- bare amorphous HfO2, etch step SOCl2(g) → Cl (on 1 Hf) + SOCl (on 1 Hf and 1 O), with the surface's O-Hf formed, and Hf-O parted (SOCl2 breaking its S-Cl bond), 1.19 nm² cell: rev-vdW-DF2//r²SCAN+rVV10 (remark: not checked against measurements; one patch of a glass that a learned potential made) adsorption energy E_ads prior to reaction, with negative values for exothermic adsorption -1.23 eV, reaction energy relative to the separated reactants -2.35 eV